DFT results

* Li2SiGeTa2O10 (space group C2): PBEsol E_f -2.61 eV per atom
* ZnCdMg2O4 (space group Pmm2): MACE-MPA-0 (machine-learned potential) E_f -2.00 eV per atom